Computed values

| crystal | symmetry | functional | result |
|---|---|---|---|
| FeZn5 | Cm | DFT (r2SCAN) | partial DOS of Fe 3d states at E_F per eV and Fe atom 1.10; partial DOS of Zn 3d states at E_F per eV and Zn atom 0.008 |
| CrF6InSn | P3m1 | hybrid DFT (HSE06) | calculated smallest direct band-gap energy E_g,dir 3.50 eV; calculated E_g (with SOC) 3.48 eV |